DFT results

cubic HfC (Fm-3m), substitutional copper on the carbon site (CuC)
functional: DFT (r2SCAN)
net Bader charge of copper: -0.97 e
local magnetic moment on Cu: 0.0 μ_B
V_rel: 9.9 Å³
nearest Cu–Hf separation: 2.50 Å

hexagonal TaB2 (P6/mmm), copper diffusing by the vacancy mechanism, Ta-site substitutional–vacancy pair, vacancy also on the Ta site
functional: DFT (r2SCAN)
Q_B(Cu, TS) from Bader charge analysis: 0.24 e
magnetic moment of Cu at the transition state: 0.0 μ_B
defect relaxation volume in the saddle-point configuration: 1.7 Å³
shortest Cu-B interatomic distance at the saddle point: 2.09 Å
shortest Cu-Ta interatomic distance at the saddle point: 2.61 Å

interstitial Cu in amorphous Na2Si2O5, charge q = +1, average of all cells
functional: DFT (r2SCAN)
remark: a learned potential made the glass
Q_Bader(Cu) at the initial minimum of the migration path: 0.59 e
N↑ − N↓ in the initial state of migration: 0 μ_B
Cu nearest-neighbor distance before migration: 1.81 Å
E_strain(IS) of the amorphous host, migration: 1.31 eV

bare Cu(100) slab, surface Cu atom (bonded to 8 Cu, and to N of the adsorbate; 0.2 Å above the adsorbate-free surface's top heavy atom; one of 2 alike) beside the adsorbed product of the step SiMe3(NMe2) → SiMe3* + NMe2*, adsorbate coverage of 0.99 per nm²
functional: r2SCAN on r2SCAN+rVV10 geometries
remark: the product may have lower forms
initial-state Bader charge of Cu (no core hole): 0.21 e
final-state Bader charge of Cu, including the core-hole charge: 0.69 e
range (max − min) of Cu 2p3/2 shifts over like atoms in the initial-state approximation: 0.05 eV

interstitial Cu in amorphous TiO2, charge q = +1, average of all cells
functional: DFT (r2SCAN)
remark: a learned potential made the glass
Q_Bader(Cu) at the saddle point of the migration path: 0.82 e
net spin moment at the migration saddle point: 0 μ_B
nearest-neighbor distance of Cu at the transition state of migration: 1.83 Å
elastic strain energy of the glass network at the migration transition state: 1.13 eV

cubic TiN (Fm-3m), copper interstitial (Cu_{i})
functional: DFT (r2SCAN)
net Bader charge of copper: 0.48 e
local magnetic moment on Cu: 0.0 μ_B
V_rel: 16.9 Å³
nearest Cu–N separation: 1.92 Å
nearest Cu–Ti separation: 2.19 Å

interstitial Cu in amorphous ZrO2, in the +1 charge state, mean over the most stable site of each cell
functional: DFT (r2SCAN)
remark: a learned potential made the glass
Cu Bader charge: 0.71 e
total spin moment M_tot: 0 μ_B

cubic Al3Sc (Pm-3m), copper diffusing by the vacancy mechanism, Al-site substitutional–vacancy pair, vacancy also on the Al site
functional: DFT (r2SCAN)
copper Bader net charge in the minimum-energy state: -0.94 e
Cu magnetic moment in the lowest-energy configuration: 0.0 μ_B
ground-state relaxation volume: -4.6 Å³
shortest Cu–Al interatomic distance in the most stable configuration: 2.81 Å
shortest Cu–Sc interatomic distance in the most stable configuration: 2.91 Å

extra copper atom in organosilicate glass (SiCOH) with one methyl group per three Si, in the +1 charge state, mean over the most stable site of each cell
functional: DFT (r2SCAN)
remark: the glass is a bond-switching model
Cu Bader charge: 0.72 e
total spin moment M_tot: 0 μ_B

interstitial Cu in amorphous La2Hf2O7, in the 0 charge state, mean over the most stable site of each cell
functional: DFT (r2SCAN)
remark: a learned potential made the glass; charge or spin leaves the guest in some cells
Cu Bader charge: 0.38 e
total spin moment M_tot: 1 μ_B

interstitial Cu in amorphous Al2SiO5, charge q = 0, average of all cells
functional: DFT (r2SCAN)
remark: a learned potential made the glass
Q_Bader(Cu) at the initial minimum of the migration path: 0.14 e
N↑ − N↓ in the initial state of migration: 1 μ_B
Cu nearest-neighbor distance before migration: 1.95 Å
E_strain(IS) of the amorphous host, migration: 0.80 eV

ZrC (Fm-3m), Cu migration by the vacancy mechanism, on Zr's site, paired with a vacancy of Zr
functional: DFT (r2SCAN)
Q_B(Cu, TS) from Bader charge analysis: 0.31 e
magnetic moment of Cu at the transition state: 0.0 μ_B
defect relaxation volume in the saddle-point configuration: 10.6 Å³
shortest Cu-C interatomic distance at the saddle point: 2.09 Å

cubic ZnTe (F-43m), Cu on Zn's site at the intrinsic stacking fault on (111), q = -1
functional: DFT (r2SCAN)
copper Bader net charge at the nearest site to the fault plane: 0.23 e
distance between copper and its closest atom, for Cu on the site nearest the fault plane: 2.582 Å
Bader charge of Cu far from the fault: 0.22 e
distance between Cu and its closest neighboring atom, far from the fault: 2.576 Å

an extra Cu atom in amorphous MgAl2O4, charge +1, mean over cells
functional: DFT (r2SCAN)
remark: a learned potential made the glass
Q_Bader(Cu) at the initial minimum of the migration path: 0.63 e
N↑ − N↓ in the initial state of migration: 0 μ_B
Cu nearest-neighbor distance before migration: 1.90 Å
E_strain(IS) of the amorphous host, migration: 0.68 eV

interstitial Cu in amorphous As2Se3, charge q = +1, average of all cells
functional: DFT (r2SCAN)
remark: a learned potential made the glass
Q_Bader(Cu) at the saddle point of the migration path: 0.43 e
net spin moment at the migration saddle point: 0 μ_B
nearest-neighbor distance of Cu at the transition state of migration: 2.31 Å
elastic strain energy of the glass network at the migration transition state: 0.33 eV

Cu2O(111) (clean surface), surface Cu atom (bonded to O, and to Cl of the adsorbate; 0.7 Å below the adsorbate-free surface's top heavy atom; one of 3 alike) beside the adsorbed product of the step HfCl4 → HfCl3* + Cl*, adsorbate coverage of 0.81 per nm²
functional: r2SCAN on r2SCAN+rVV10 geometries
remark: another termination may be more stable; the surface is metastable, as it has a lower form; the product may have lower forms; less sure, as electrons probably drifted into a level that the hole pulls down
final-state Bader charge of Cu, including the core-hole charge: 1.06 e